Simulation summary

* Ba3As3P3N8O6 [No. 1]: r2SCAN electron band mass 0.57 m0
* Cs2Na2HfSe3S [No. 1]: PBEsol (remark: without LO-TO splitting) maximum zone-center phonon frequency (no LO-TO splitting) 365 1/cm